Calculated properties

Q: What does rev-vdW-DF2 give for the reaction Pt(CH3)2(cod)(g) + CH3CH2OH(g) → Pt(s) + cod(g) + CH3CHO(g) + 2 CH4(g) (cod: 1,5-cyclooctadiene) (remark: this method missed its lab check, putting depositions too far uphill)?
A: The ΔE_rxn (electronic) is -0.85 eV, the reaction Gibbs energy at 200 °C with all gaseous species at partial pressures of 1 bar is -2.43 eV, the reaction Gibbs energy at 300 °C with all gaseous species at partial pressures of 1 bar is -2.72 eV and the reaction Gibbs energy at 400 °C with all gaseous species at partial pressures of 1 bar is -3.01 eV.

Q: What does rev-vdW-DF2 give for the reaction SiH(CH3)3(g) → SiC(s) + H2(g) + 2 CH4(g) (remark: not checked against measurements)?
A: The ΔE_rxn (electronic) is -0.45 eV, the reaction Gibbs energy at 200 °C with all gaseous species at partial pressures of 1 bar is -1.55 eV, the reaction Gibbs energy at 300 °C with all gaseous species at partial pressures of 1 bar is -1.74 eV and the reaction Gibbs energy at 400 °C with all gaseous species at partial pressures of 1 bar is -1.93 eV.

Q: What does optB88-vdW//rev-vdW-DF2 give for the reaction MoO2Cl2(g) + 4 CH3OH(g) → Mo(s) + 4 CO(g) + 5 H2(g) + 2 HCl(g) + 2 H2O(g) (remark: this method missed its lab check, putting depositions too far uphill)?
A: The ΔE_rxn (electronic) is 6.77 eV, the reaction Gibbs energy at 200 °C with all gaseous species at partial pressures of 1 bar is 0.49 eV, the reaction Gibbs energy at 300 °C with all gaseous species at partial pressures of 1 bar is -0.52 eV and the reaction Gibbs energy at 400 °C with all gaseous species at partial pressures of 1 bar is -1.55 eV.

Task: estimate the optB88-vdW//rev-vdW-DF2 result for the reaction 2 Mo(N(CH3)2)4(g) + (CH3)2NNH2(g) → Mo2N(s) + 11/2 HN(CH3)2(g) + 7/2 CH3NCH2(g) (remark: this method missed its lab check, putting depositions too far uphill).
Answer: ΔE_rxn (electronic) -0.39 eV, reaction Gibbs energy at 200 °C with all gaseous species at partial pressures of 1 bar -5.22 eV, reaction Gibbs energy at 300 °C with all gaseous species at partial pressures of 1 bar -6.16 eV and reaction Gibbs energy at 400 °C with all gaseous species at partial pressures of 1 bar -7.09 eV

Task: estimate the rev-vdW-DF2 result for the reaction 1/2 [Cu(iPr-amd)]2(g) + 1/2 [Al(N(CH3)2)3]2(g) + 1/2 H2(g) → Cu(s) + Al(N(CH3)2)2(iPr-amd)(g) + HN(CH3)2(g) (iPr-amd: N,N'-diisopropylacetamidinate) (remark: this method missed its lab check, putting depositions too far uphill).
Answer: ΔE_rxn (electronic) -0.74 eV, reaction Gibbs energy at 200 °C with all gaseous species at partial pressures of 1 bar -1.38 eV, reaction Gibbs energy at 300 °C with all gaseous species at partial pressures of 1 bar -1.52 eV and reaction Gibbs energy at 400 °C with all gaseous species at partial pressures of 1 bar -1.66 eV

Q: What does optB88-vdW//rev-vdW-DF2 give for the reaction 2 Ni(Me-amd)2(g) + SiH3CH3(g) → Ni2Si(s) + 4 CH3NC(CH3)NCH2(g) + 7/2 H2(g) + CH3(g) (Me-amd: N,N'-dimethylacetamidinate) (remark: this method missed its lab check, putting depositions too far uphill)?
A: The ΔE_rxn (electronic) is 4.27 eV, the reaction Gibbs energy at 200 °C with all gaseous species at partial pressures of 1 bar is -0.18 eV, the reaction Gibbs energy at 300 °C with all gaseous species at partial pressures of 1 bar is -0.95 eV and the reaction Gibbs energy at 400 °C with all gaseous species at partial pressures of 1 bar is -1.72 eV.

Q: What does r²SCAN+rVV10//rev-vdW-DF2 give for the overall deposition reaction Rh(CH2CHCH2)3(g) + 3/2 CH3OH(g) → Rh(s) + 3 CH3CHCH2(g) + 3/2 HCHO(g) (remark: this method missed its lab check, putting depositions too far uphill)?
A: The ΔE_rxn (electronic) is 0.01 eV, the reaction Gibbs energy at 200 °C with all gaseous species at partial pressures of 1 bar is -1.92 eV, the reaction Gibbs energy at 300 °C with all gaseous species at partial pressures of 1 bar is -2.28 eV and the reaction Gibbs energy at 400 °C with all gaseous species at partial pressures of 1 bar is -2.64 eV.

Q: What does r²SCAN+rVV10//rev-vdW-DF2 give for the reaction Ni(tmeda)Cl2(g) + 5 SiH2Cl2(g) → NiSi(s) + tmeda(g) + 4 SiHCl3(g) + 3 H2(g) (tmeda: tetramethylethylenediamine) (remark: this method missed its lab check, putting depositions too far uphill)?
A: The ΔE_rxn (electronic) is -1.57 eV, the reaction Gibbs energy at 200 °C with all gaseous species at partial pressures of 1 bar is -2.80 eV, the reaction Gibbs energy at 300 °C with all gaseous species at partial pressures of 1 bar is -3.01 eV and the reaction Gibbs energy at 400 °C with all gaseous species at partial pressures of 1 bar is -3.23 eV.

Task: estimate the rev-vdW-DF2 result for the reaction Mo(C6H6)2(g) + 4 SiH3Cl(g) → MoSi2(s) + C6H6(g) + 2 SiCl2(g) + 3 C2H2(g) + 6 H2(g) (remark: this method missed its lab check, putting depositions too far uphill).
Answer: ΔE_rxn (electronic) 6.49 eV, reaction Gibbs energy at 200 °C with all gaseous species at partial pressures of 1 bar 1.31 eV, reaction Gibbs energy at 300 °C with all gaseous species at partial pressures of 1 bar 0.35 eV and reaction Gibbs energy at 400 °C with all gaseous species at partial pressures of 1 bar -0.63 eV

Q: What does rev-vdW-DF2 give for the reaction 5 Al(CH3CH(CH2)CH3)3(g) + Ti(N(CH3)2)2Cl2(g) → Al3Ti(s) + 2 AlCl(g) + 15 CH3C(CH2)CH3(g) + 2 CH3NCH2(g) + 17/2 H2(g) (remark: this method missed its lab check, putting depositions too far uphill)?
A: The ΔE_rxn (electronic) is 15.72 eV, the reaction Gibbs energy at 200 °C with all gaseous species at partial pressures of 1 bar is -1.82 eV, the reaction Gibbs energy at 300 °C with all gaseous species at partial pressures of 1 bar is -4.92 eV and the reaction Gibbs energy at 400 °C with all gaseous species at partial pressures of 1 bar is -8.04 eV.

Q: What does RPBE//rev-vdW-DF2 give for the reaction 10 HfCp2Cl2(g) + 2 Si2Cl6(g) + 57/2 H2(g) → Hf5Si4(s) + 5 HfCl4(g) + 85/2 C2H2(g) + 15 CH4(g) + 12 HCl(g) (remark: this method missed its lab check, putting depositions too far uphill)?
A: The ΔE_rxn (electronic) is 81.41 eV, the reaction Gibbs energy at 200 °C with all gaseous species at partial pressures of 1 bar is 49.73 eV, the reaction Gibbs energy at 300 °C with all gaseous species at partial pressures of 1 bar is 43.33 eV and the reaction Gibbs energy at 400 °C with all gaseous species at partial pressures of 1 bar is 36.97 eV.

Task: estimate the RPBE//rev-vdW-DF2 result for the reaction Al(CH3CH(CH2)CH3)3(g) + Ru(EtCp)2(g) → RuAl(s) + 3 CH3C(CH2)CH3(g) + 14/3 CH3CCH(g) + 7/6 H2(g) (remark: this method missed its lab check, putting depositions too far uphill).
Answer: ΔE_rxn (electronic) 7.30 eV, reaction Gibbs energy at 200 °C with all gaseous species at partial pressures of 1 bar 0.87 eV, reaction Gibbs energy at 300 °C with all gaseous species at partial pressures of 1 bar -0.31 eV and reaction Gibbs energy at 400 °C with all gaseous species at partial pressures of 1 bar -1.48 eV

Task: estimate the rev-vdW-DF2 result for the reaction WH2Cp2(g) → W(s) + 5/3 CHCCHCHCCH(g) + 8/3 H2(g) (remark: this method missed its lab check, putting depositions too far uphill).
Answer: ΔE_rxn (electronic) 6.84 eV, reaction Gibbs energy at 200 °C with all gaseous species at partial pressures of 1 bar 3.58 eV, reaction Gibbs energy at 300 °C with all gaseous species at partial pressures of 1 bar 3.01 eV and reaction Gibbs energy at 400 °C with all gaseous species at partial pressures of 1 bar 2.43 eV

Task: estimate the r²SCAN+rVV10//rev-vdW-DF2 result for the reaction NiCp2(g) + 5 H2(g) → Ni(s) + 5 C2H4(g) (remark: this method missed its lab check, putting depositions too far uphill).
Answer: ΔE_rxn (electronic) -0.98 eV, reaction Gibbs energy at 200 °C with all gaseous species at partial pressures of 1 bar -0.37 eV, reaction Gibbs energy at 300 °C with all gaseous species at partial pressures of 1 bar -0.39 eV and reaction Gibbs energy at 400 °C with all gaseous species at partial pressures of 1 bar -0.39 eV

Task: estimate the rev-vdW-DF2 result for the reaction Ir(hfac)(CO)2(g) + 25/2 H2(g) → Ir(s) + 2 CO2(g) + 5 CH4(g) + 6 HF(g) (hfac: hexafluoroacetylacetonate) (remark: this method missed its lab check, putting depositions too far uphill).
Answer: ΔE_rxn (electronic) -10.20 eV, reaction Gibbs energy at 200 °C with all gaseous species at partial pressures of 1 bar -9.10 eV, reaction Gibbs energy at 300 °C with all gaseous species at partial pressures of 1 bar -9.23 eV and reaction Gibbs energy at 400 °C with all gaseous species at partial pressures of 1 bar -9.33 eV

Task: estimate the r²SCAN+rVV10//rev-vdW-DF2 result for the reaction Co(iPr-amd)2(g) + 3/2 chd(g) → Co(s) + 21/2 C2H4(g) + 4 HCN(g) (chd: 1,3-cyclohexadiene, iPr-amd: N,N'-diisopropylacetamidinate) (remark: this method missed its lab check, putting depositions too far uphill).
Answer: ΔE_rxn (electronic) 14.14 eV, reaction Gibbs energy at 200 °C with all gaseous species at partial pressures of 1 bar 3.42 eV, reaction Gibbs energy at 300 °C with all gaseous species at partial pressures of 1 bar 1.44 eV and reaction Gibbs energy at 400 °C with all gaseous species at partial pressures of 1 bar -0.53 eV